Simulation summary

formula  space group  method  result
Li3YBi2  P-3m1, No. 164  r2SCAN  nearest-neighbour Li–Bi distance 2.78 Å; minimum Li–Li interatomic distance 2.89 Å; nearest-neighbour Y–Bi distance 3.23 Å
Lu2MnO2Se2  P-4m2  r2SCAN  nearest-neighbour Lu–O distance 2.18 Å; nearest-neighbour Mn–Se distance 2.51 Å
Tl5Sn3Br12  P-62m, No. 189  r2SCAN+rVV10  nearest-neighbour Sn–Br distance 2.89 Å; nearest-neighbour Tl–Br distance 3.24 Å
CdNp4O12  P-1, No. 2  r2SCAN  nearest-neighbour Np–O distance 1.89 Å; nearest-neighbour Cd–O distance 2.23 Å
MnNiCu2  I-4m2  r2SCAN  nearest-neighbour Mn–Cu distance 2.55 Å; nearest-neighbour Mn–Ni distance 2.55 Å; nearest-neighbour Ni–Cu distance 2.55 Å
ZnSeF  C2, No. 5  r2SCAN  nearest-neighbour Zn–F distance 1.92 Å; minimum Se–Se interatomic distance 2.40 Å
ZnCoGeO4  P4_122, No. 91  r2SCAN+U  nearest-neighbour Ge–O distance 1.87 Å; nearest-neighbour Zn–O distance 1.97 Å; nearest-neighbour Co–O distance 2.06 Å
Fe2NiPd6  Fmmm, No. 69  r2SCAN  nearest-neighbour Fe–Pd distance 2.54 Å; nearest-neighbour Ni–Pd distance 2.60 Å
CuGa  C2/m, No. 12  r2SCAN  nearest-neighbour Cu–Ga distance 2.40 Å
Ca2NiFeN2  Pmmm, No. 47  r2SCAN  nearest-neighbour Ni–N distance 1.77 Å; nearest-neighbour Fe–N distance 1.82 Å; nearest-neighbour Ca–N distance 2.51 Å
LaRh2Cu4  I4/mmm  r2SCAN  minimum Cu–Cu interatomic distance 2.46 Å; minimum Rh–Rh interatomic distance 2.57 Å; nearest-neighbour La–Cu distance 2.81 Å
Rb2ThSnTe4  P2/m, No. 10  r2SCAN+rVV10  nearest-neighbour Th–Te distance 3.11 Å; nearest-neighbour Sn–Te distance 3.20 Å; nearest-neighbour Rb–Te distance 3.61 Å
(C8H12N2)(C2H2O4)  P-1, No. 2  r2SCAN+rVV10  nearest-neighbour H–O distance 1.03 Å; nearest-neighbour C–H distance 1.09 Å; nearest-neighbour C–O distance 1.21 Å; nearest-neighbour C–N distance 1.34 Å
Sc2NiGeSi  C2/m, No. 12  r2SCAN  nearest-neighbour Ni–Si distance 2.28 Å; nearest-neighbour Ni–Ge distance 2.45 Å; nearest-neighbour Sc–Ge distance 2.73 Å; nearest-neighbour Sc–Si distance 2.76 Å
HfCuGe  Pnma, No. 62  r2SCAN  nearest-neighbour Cu–Ge distance 2.40 Å; nearest-neighbour Hf–Ge distance 2.78 Å
NbNi9Si2  P4/mmm  r2SCAN  nearest-neighbour Ni–Si distance 2.43 Å; minimum Ni–Ni interatomic distance 2.45 Å; nearest-neighbour Nb–Ni distance 2.51 Å
Zr2Mn3Ni  R-3m  r2SCAN  nearest-neighbour Mn–Ni distance 2.53 Å; nearest-neighbour Zr–Mn distance 2.94 Å
NaTiVO5  C2/c, No. 15  r2SCAN  nearest-neighbour V–O distance 1.70 Å; nearest-neighbour Ti–O distance 1.87 Å; nearest-neighbour Na–O distance 2.30 Å
Cs2NiBr5  I4mm, No. 107  r2SCAN+U+rVV10  nearest-neighbour Ni–Br distance 2.41 Å; nearest-neighbour Cs–Br distance 3.68 Å
GaTeSe2  P1, No. 1  r2SCAN+rVV10  nearest-neighbour Ga–Se distance 2.32 Å; nearest-neighbour Te–Se distance 2.57 Å
NbIr2  I4_1/amd, No. 141  r2SCAN  nearest-neighbour Nb–Ir distance 2.70 Å
FePdAu2  P4/mmm, No. 123  r2SCAN  nearest-neighbour Fe–Au distance 2.73 Å; nearest-neighbour Pd–Au distance 2.84 Å
CaMgAu2Al  I-4m2, No. 119  r2SCAN  nearest-neighbour Au–Al distance 2.64 Å; nearest-neighbour Mg–Au distance 2.64 Å; nearest-neighbour Ca–Au distance 3.29 Å
MnNiIr2  I-4m2  r2SCAN  nearest-neighbour Mn–Ir distance 2.61 Å; nearest-neighbour Ni–Ir distance 2.61 Å